First-principles data

WC run on Ag-Pd-Sn compound Ag₅Pd₅Sn₂ (space group Pmm2, #25), 17% unlike-species pairs, Pmm2 ordering (remark: doubtful: it includes the strain energy of another functional's geometry) finished: E_f = -0.19 eV atom⁻¹
rev-vdW-DF2 run on SbGa3Se6 (space group P21/m) finished: E_f = -0.40 eV atom⁻¹
GGA-PBEsol run on Y₆As₂SbBi₃ (space group C2/m, #12) finished: E_f = -1.20 eV atom⁻¹
MS2 run on Zr₃PtNiCuAl₃ (space group P-6, #174) (remark: doubtful: it includes the strain energy of another functional's geometry) finished: E_f = -0.74 eV atom⁻¹
PET-OMat-S (machine-learned potential) run on TlPS₃ (space group Immm, #71) finished: E_f = -0.35 eV atom⁻¹
r²SCAN run on Ti-Mn-Co-Zn compound Ti₃Mn₅Co₃Zn (space group P3m1, #156) (remark: doubtful: it includes the strain energy of another functional's geometry) finished: E_f = -0.05 eV atom⁻¹
HSE run on lithium copper tin telluride (LiCuSnTe₃) (space group P2₁/m, #11) (remark: doubtful: it includes the strain energy of another functional's geometry) finished: E_f = -0.36 eV atom⁻¹
HSE run on Nb4InSnC2 (space group P-6m2) finished: E_f = -0.56 eV atom⁻¹
PET-OMat-S (machine-learned potential) run on Pb2Mg6Se4Te3S (space group Fmm2) finished: E_f = -0.89 eV atom⁻¹
MACE-MPA-0 (machine-learned potential) run on barium ruthenium nitride (BaRuN₃) (space group Cmcm, #63) finished: E_f = -0.27 eV atom⁻¹
HSE run on Zr4C3O (space group R-3m) finished: E_f = -1.47 eV atom⁻¹
DFT-LDA run on Hf-Rh-Au-Al compound Hf₃Rh₂AuAl₃ (space group P-62m, #189) (remark: doubtful: it includes the strain energy of another functional's geometry) finished: E_f = -0.78 eV atom⁻¹
r²SCAN run on Co2AuCu2In (space group P3m1) (remark: doubtful: it includes the strain energy of another functional's geometry) finished: E_f = 0.22 eV atom⁻¹
SOGGA run on NiMoH6 (space group R-3m) finished: E_f = 0.22 eV atom⁻¹
PET-OMAD-S (machine-learned potential) run on Mg3RuPd2Si3 (space group P-62m) finished: E_f = -0.55 eV atom⁻¹
r²SCAN+D3(BJ) run on CH6F6N3P (space group R-3m) finished: E_f = -1.47 eV atom⁻¹
r²SCAN run on Hf-Pt compound Hf₃Pt (space group Pm-3n, #223) finished: E_f = -0.58 eV atom⁻¹
HSE run on Zr-Pt-Ni-Pd compound ZrPtNi₃Pd (space group Cm, #8), 33% unlike-species pairs, Cm ordering (remark: doubtful: it includes the strain energy of another functional's geometry) finished: E_f = -0.45 eV atom⁻¹
GAM run on Nb-Ni-Co compound NbNi₄Co (space group F-43m, #216) finished: E_f = -0.07 eV atom⁻¹
PET-OMat-S (machine-learned potential) run on La-Pd-Al compound La₂Pd₂Al (space group Fdd2, #43) finished: E_f = -0.81 eV atom⁻¹
r²SCAN run on Mn6ZnGe (space group P-6m2) (remark: doubtful: it includes the strain energy of another functional's geometry) finished: E_f = 0.24 eV atom⁻¹
BEEF-vdW run on yttrium scandium gallium nitride (Y₃Sc₃Ga₂N₈) (space group R3m, #160) finished: E_f = -1.27 eV atom⁻¹
HSE run on In₆AlP₃As₄ (space group R3m, #160) (remark: doubtful: it includes the strain energy of another functional's geometry) finished: E_f = -0.09 eV atom⁻¹
GGA-PBEsol run on Cu₂Ga₂SiGeSe₈ (space group C2, #5) finished: E_f = -0.40 eV atom⁻¹